formula & symmetry & case & method & separation of the tantalum–aluminum neighbours most extended by the load when sheared to 0% strain [Å] & separation of the tantalum–aluminum neighbours most extended by the load when sheared to 1.4% strain [Å] & separation of the tantalum–aluminum neighbours most extended by the load when sheared to 3.5% strain [Å] & separation of the tantalum–aluminum neighbours most extended by the load when sheared to 7% strain [Å] & separation of the tantalum–aluminum neighbours most extended by the load when sheared to 10.5% strain [Å] & separation of the tantalum–aluminum neighbours most extended by the load when sheared to 14% strain [Å] \\
\hline
TaAl₃ & I4/mmm & D022 structure, in shear on (001) along [010], other stresses relaxed & r2SCAN & 2.861 & 2.883 & 2.918 & 2.983 & 3.055 & 3.136 \\